DFT results

compound	system	functional	remark	result
adsorbed TaCl5 on a bare monoclinic HfO2 (001) surface	coverage 0.95 × 10¹⁴ cm⁻², molecular state	r2SCAN+rVV10	the surface is metastable, as it has a lower form; at best metastable, as a reacted form is lower in r2SCAN+rVV10	slab deformation energy 1.53 eV; molecular deformation energy on adsorption 1.25 eV; interaction energy of the deformed adsorbate and surface -6.32 eV; nonlocal dispersion component of E_ads -0.77 eV; change in zero-point vibrational energy on adsorption 0.03 eV; ω_max of the adsorbate (harmonic) 397 cm-1
SiH2(NEt2)2 adsorbed on amorphous Al2O3 with 7.2 F per nm²	coverage 0.45 × 10¹⁴ cm⁻², molecular state	r2SCAN+rVV10	one small patch, and a learned potential made the glass; the surface is metastable, as it has a lower form	slab deformation energy 1.01 eV; molecular deformation energy on adsorption 0.52 eV; interaction energy of the deformed adsorbate and surface -3.41 eV; nonlocal dispersion component of E_ads -0.54 eV
H2O2 on clean Cu2O(111)	coverage 0.81 × 10¹⁴ cm⁻², molecular state	r2SCAN+rVV10	at best metastable, as a reacted form is lower in r2SCAN+rVV10	slab deformation energy 0.34 eV; molecular deformation energy on adsorption 0.04 eV; interaction energy of the deformed adsorbate and surface -1.59 eV; nonlocal dispersion component of E_ads -0.17 eV; change in zero-point vibrational energy on adsorption 0.06 eV; ω_max of the adsorbate (harmonic) 3613 cm-1
RuCp2 adsorbed on bare Si(111), with adatoms and rest atoms (2×2)	coverage 0.65 per nm², intact	r2SCAN+rVV10	partly dissociated, with a bond stretched by over 18%	slab deformation energy 0.78 eV; molecular deformation energy on adsorption 5.61 eV; interaction energy of the deformed adsorbate and surface -8.53 eV; nonlocal dispersion component of E_ads -0.60 eV